First-principles data

crystal & space group & system & functional & calculated direct gap E_g,dir [eV] \\
\hline
AtCl3 & Cmc2_1, No. 36 & [100]–[001] shear strain: +5.4% & M05 & 3.287 \\
Li4GaBr5 & I4/m, No. 87 & - & rev-vdW-DF2 & 2.737 \\
Sr2AuP & Fm-3m & - & HSE06 & 1.313 \\
InGaPAs & P3m1, No. 156 & biaxially strained by -0.8% in the (10-10) plane & r²SCANh & 0.952 \\